Calculated properties

Compound; Symmetry; System; Theory; Cleavage energy [J/m2]
monoclinic In8S2Se5Te; Pm, monoclinic; nanosheet, 2 layers; rVV10; 0.34
orthorhombic zirconium tetrafluoride; Ccce, orthorhombic; nanosheet, 1 layer; PET-OMat-S+D3(BJ) (machine-learned potential); 0.25
PbZnTe2; R3m; sheet, 2 layers; HSE06+D3; 0.19
γ-palladium chloride; -; nanosheet, 1 layer; r2SCAN+rVV10; 0.28
CdBr2; R-3m; sheet, 1 layer; CHGNet 0.3.0+D3(BJ) (machine-learned potential); 0.20
trigonal F2O6P2Ti; P-3, trigonal; nanosheet, 1 layer; HSE06+D3; 0.18
rhombohedral nickel selenide; R-3m, rhombohedral; nanosheet, 3 layers; rVV10; 0.59
orthorhombic S3SeZr2; Pmn21, orthorhombic; nanosheet, 1 layer; r2SCAN+D3(BJ); 0.32
HfNAt; Pmmn; sheet, 1 layer; rVV10; 0.35
TaS5; P21/m; sheet, 2 layers; r2SCAN+D3(BJ); 0.33
monoclinic Hf2SSe3; P21/m, monoclinic; nanosheet, 1 layer; r2SCAN+D3(BJ); 0.33
rhombohedral SbTe2Ti2; R-3m, rhombohedral; nanosheet, 3 layers; r2SCAN+D3(BJ); 0.50
orthorhombic CuO4Sn3; Amm2, orthorhombic; nanosheet, 1 layer; r2SCAN+rVV10; 0.39
orthorhombic MoSTe; Pmmn, orthorhombic; nanosheet, 2 layers; r2SCAN+D3(BJ)-ATM; 0.31
Hf2TiSe6; P-31m; sheet, 4 layers; HSE06+D3; 0.27
monoclinic bismuth selenoiodide; P21/m, monoclinic; nanosheet, 2 layers; r2SCAN+D3(BJ); 0.22
rhombohedral Ca2HgI4; R-3m, rhombohedral; nanosheet, 2 layers; r2SCAN+rVV10; 0.18
monoclinic GeO3Sn; P21/c, monoclinic; nanosheet, 2 layers; rVV10; 0.31
BSe; Fmm2; sheet, 3 layers; DFT-LDA; 0.12
Bi2SSe2; R3m; sheet, 2 layers; r2SCAN+rVV10; 0.31
monoclinic Br2NbS2; C2/m, monoclinic; nanosheet, 1 layer; MACE-MPA-0+D3(BJ) (machine-learned potential); 0.38
monoclinic MoReSe6Ta; Cm, monoclinic; nanosheet, 3 layers; BEEF-vdW; 0.24
BiSBr; P21/m; sheet, 5 layers; r2SCAN+D3(BJ); 0.24
rhombohedral Ga2SSe; R3m, rhombohedral; nanosheet, 1 layer; r2SCAN+D3(BJ); 0.26